DFT results

ScTiNbO6 [P-421m, #113], spin-unpolarized by DFT-r2SCAN → density 4.58 g/cm³, cohesive energy 6.89 eV/atom
LuRu (211) [Pm-3m, #221] by DFT-r2SCAN → work function 3.58 eV
Tl2CO3 [C2/m, #12] by the learned potential PET-MAD, at its own relaxed structure and not DFT's → volume in a learned potential, at its own relaxed structure 17.67 Å³ per atom, formation energy in a learned potential, at its own relaxed structures -1.232 eV per atom, energy above rivals in a learned potential, at its own relaxed structures -167 meV per atom; vs experimental value: formation enthalpy = -700 kJ/mol (298 K)
Ti3B2 [Cmmm, #65] by DFT-r2SCAN → density 4.58 g/cm³, energy above competing phases 56 meV/atom, cohesive energy 5.95 eV/atom, states at Fermi level 0.74 per eV per atom